cubic Al₃Ir₄Mg in Im3̄m, No. 229 by r2SCAN => volumetric mass density 13.30 g/cm³, formation energy with respect to competing phases 8 meV/atom, density of states at the Fermi energy 0.13 per eV per atom
Au3NbSe4 in P-43m by r2SCAN => volumetric mass density 7.45 g/cm³, formation energy with respect to competing phases 62 meV/atom, E_coh 3.73 eV/atom
rhombohedral AlPtO₂ in R3̄m, No. 166 by r2SCAN => volumetric mass density 10.17 g/cm³, formation energy with respect to competing phases -9 meV/atom, E_coh 5.94 eV/atom, density of states at the Fermi energy 0.12 per eV per atom
cubic InLi₂Sb in Fm3̄m, No. 225 by r²SCAN+rVV10 => volumetric mass density 5.03 g/cm³, formation energy with respect to competing phases 87 meV/atom, E_coh 2.60 eV/atom, density of states at the Fermi energy 0.02 per eV per atom
demicheleite-(Br) (BiSBr) by r²SCAN+D4 => volumetric mass density 6.40 g/cm³, formation energy with respect to competing phases -35 meV/atom; vs lab value: density = 6.83 g/cm³ (298 K, X-ray)
tetragonal InRh₂Sc in P4/mmm, No. 123 by r2SCAN => volumetric mass density 9.31 g/cm³, E_coh 5.24 eV/atom, density of states at the Fermi energy 0.112 per eV per atom
hexagonal ThB₂ in P6/mmm, No. 191 by r2SCAN => volumetric mass density 10.32 g/cm³, formation energy with respect to competing phases 60 meV/atom, E_coh 6.59 eV/atom, density of states at the Fermi energy 0.24 per eV per atom
CaPdAu in Pnma by r2SCAN => volumetric mass density 8.94 g/cm³, formation energy with respect to competing phases 64 meV/atom, E_coh 3.89 eV/atom, density of states at the Fermi energy 0.34 per eV per atom
orthorhombic Mo₂ScB₄ in Immm, No. 71 by r2SCAN => volumetric mass density 6.65 g/cm³, E_coh 6.43 eV/atom, density of states at the Fermi energy 0.214 per eV per atom
SnB2O3F2 in P31m by r2SCAN => volumetric mass density 4.46 g/cm³, formation energy with respect to competing phases -23 meV/atom, E_coh 5.76 eV/atom
Nb3SnBP in R3m by r2SCAN => volumetric mass density 7.46 g/cm³, density of states at the Fermi energy 0.46 per eV per atom
orthorhombic NbSbO₄ in Pna2₁, No. 33 by r2SCAN => volumetric mass density 5.66 g/cm³, formation energy with respect to competing phases -32 meV/atom, E_coh 5.69 eV/atom; vs lab value: density = 5.68 g/cm³ (stibiocolumbite)
orthorhombic FeTaP in Pnma, No. 62 by r2SCAN => volumetric mass density 11.92 g/cm³, formation energy with respect to competing phases -47 meV/atom, E_coh 6.07 eV/atom, density of states at the Fermi energy 0.23 per eV per atom
SnSe in Ama2 by r2SCAN => volumetric mass density 5.79 g/cm³, formation energy with respect to competing phases 16 meV/atom, E_coh 3.33 eV/atom; vs lab value: SnSe (Pnma): cohesive energy = 619 kJ/mol, or 3.21 eV per atom (heats of formation); SnSe (orthorhombic, Pnma): density = 6.18 g/cm³
KHCO2 in Imm2 by r2SCAN => volumetric mass density 1.81 g/cm³, formation energy with respect to competing phases 113 meV/atom, E_coh 4.66 eV/atom
cubic Cu₂ZrLi in Fm3̄m, No. 225 by r2SCAN => volumetric mass density 6.22 g/cm³, E_coh 3.78 eV/atom, density of states at the Fermi energy 0.93 per eV per atom
NbNi2Ir in Pmmn by r2SCAN => volumetric mass density 12.78 g/cm³, formation energy with respect to competing phases 28 meV/atom, E_coh 6.12 eV/atom, density of states at the Fermi energy 0.40 per eV per atom
hexagonal Ga₃InLu₂O₉ in P6₃cm, No. 185 by r2SCAN => volumetric mass density 7.73 g/cm³, formation energy with respect to competing phases 39 meV/atom, E_coh 5.64 eV/atom
trigonal Y₃GePo₂ in P3̄m1, No. 164 by r²SCAN+rVV10 => volumetric mass density 7.11 g/cm³, formation energy with respect to competing phases 16 meV/atom, E_coh 4.91 eV/atom, density of states at the Fermi energy 0.35 per eV per atom
YBiTe in P4/nmm by PBE => volumetric mass density 7.80 g/cm³, formation energy with respect to competing phases -5 meV/atom, E_coh 4.06 eV/atom, density of states at the Fermi energy 0.21 per eV per atom
PbGe2S3 in Cmc21 by vdW-DF3-opt2 => volumetric mass density 5.44 g/cm³, formation energy with respect to competing phases 46 meV/atom
monoclinic PdK₃F₅ in C2/m, No. 12 by r²SCAN+rVV10 => volumetric mass density 3.30 g/cm³, formation energy with respect to competing phases 14 meV/atom, E_coh 3.81 eV/atom
hexagonal V₁₂Zr₂P₇ in P6̄, No. 174 by PBEsol => volumetric mass density 6.11 g/cm³, density of states at the Fermi energy 0.59 per eV per atom
rhombohedral Pb₂Cs₂Si₃O₉ in R3, No. 146 by r2SCAN => volumetric mass density 4.68 g/cm³, formation energy with respect to competing phases 70 meV/atom, E_coh 5.30 eV/atom